| Compound | Symmetry | Case | Theory | Result |
|---|---|---|---|---|
| (010) Ni₃Cu₇ surface | C2/m, #12 | 7.1 Å thin film | r2SCAN | average nearest-neighbour interatomic distance 2.444 angstrom; z_max − z_min of the slab's atomic positions 5.300 angstrom; shortest interatomic distance d_min 2.408 angstrom |
| NbMo4 | Fmmm | (010) surface, 4.5 Å film | r2SCAN | average nearest-neighbour interatomic distance 2.545 angstrom; z_max − z_min of the slab's atomic positions 2.453 angstrom; shortest interatomic distance d_min 2.466 angstrom |
| (110) La₂NiSn₄ surface | Amm2, #38 | 4.8 Å thin film | r2SCAN | average nearest-neighbour interatomic distance 2.776 angstrom; z_max − z_min of the slab's atomic positions 3.663 angstrom; shortest interatomic distance d_min 2.494 angstrom |
| (110) HfTi₂C₂N surface | I4mm, #107 | 6.6 Å thin film | r2SCAN | average nearest-neighbour interatomic distance 2.118 angstrom; z_max − z_min of the slab's atomic positions 4.601 angstrom; shortest interatomic distance d_min 2.022 angstrom |
| (100) Au₅Cu surface | Cmmm, #65 | 9.8 Å thin film | r2SCAN | average nearest-neighbour interatomic distance 2.759 angstrom; z_max − z_min of the slab's atomic positions 8.041 angstrom; shortest interatomic distance d_min 2.654 angstrom |
| PdNi₄ | - | (110)-oriented film, thickness ≈ 9 Å, indexed as {100} in the underlying cubic cell, Pt substituted for the outermost Pd | PBEsol | average nearest-neighbour interatomic distance 2.414 angstrom; thickness between the outermost atoms 7.508 angstrom; shortest interatomic distance between a substituted site and the remainder of the film 2.616 angstrom |
| HfNiGe | Pnma | (010) surface, 3.8 Å film | r2SCAN | average nearest-neighbour interatomic distance 2.474 angstrom; z_max − z_min of the slab's atomic positions 2.519 angstrom; shortest interatomic distance d_min 2.463 angstrom |
| (100) Sr₂MgIn₂ surface | P4/mbm, #127 | 15.8 Å thin film | r2SCAN | average nearest-neighbour interatomic distance 3.173 angstrom; z_max − z_min of the slab's atomic positions 14.88 angstrom; shortest interatomic distance d_min 2.959 angstrom |
| AuAg₄ | - | (110)-oriented film, thickness ≈ 9 Å, indexed as {210} in the underlying cubic cell, In substituted for the outermost Ag | PBEsol | average nearest-neighbour interatomic distance 2.842 angstrom; thickness between the outermost atoms 8.268 angstrom; shortest interatomic distance between a substituted site and the remainder of the film 2.844 angstrom |
| (112̄0) LaYSeS surface | R3m, #160 | 12.1 Å thin film | r2SCAN | average nearest-neighbour interatomic distance 2.769 angstrom; z_max − z_min of the slab's atomic positions 10.46 angstrom; shortest interatomic distance d_min 2.599 angstrom |
| (100) AlB₂As₃ surface | I4̄m2, #119 | 5.3 Å thin film | r2SCAN | average nearest-neighbour interatomic distance 2.105 angstrom; z_max − z_min of the slab's atomic positions 4.353 angstrom; shortest interatomic distance d_min 1.789 angstrom |
| MgPt2In | - | (100) film, about 8 Å thick ({110} on the underlying tetragonal axes), with Cd for the outermost In | PBEsol | average nearest-neighbour interatomic distance 2.726 angstrom; thickness between the outermost atoms 6.830 angstrom; shortest interatomic distance between a substituted site and the remainder of the film 2.808 angstrom |
| (100) Zn₂SnSiAs₄ surface | I4̄2m, #121 | 14.2 Å thin film | HSE06 | average nearest-neighbour interatomic distance 2.431 angstrom; z_max − z_min of the slab's atomic positions 14.30 angstrom; shortest interatomic distance d_min 2.374 angstrom |
| (100) La₅P₄As surface | Immm, #71 | 8.5 Å thin film | r2SCAN | average nearest-neighbour interatomic distance 2.864 angstrom; z_max − z_min of the slab's atomic positions 6.377 angstrom; shortest interatomic distance d_min 2.843 angstrom |
| (001) Ba₃Cu₂Si₄ surface | C2/m, #12 | 8.7 Å thin film | r2SCAN | average nearest-neighbour interatomic distance 2.669 angstrom; z_max − z_min of the slab's atomic positions 6.327 angstrom; shortest interatomic distance d_min 2.314 angstrom |
| LaScPd2 | P4/mmm | (110) surface, 11.9 Å film | r2SCAN | average nearest-neighbour interatomic distance 2.810 angstrom; z_max − z_min of the slab's atomic positions 10.31 angstrom; shortest interatomic distance d_min 2.660 angstrom |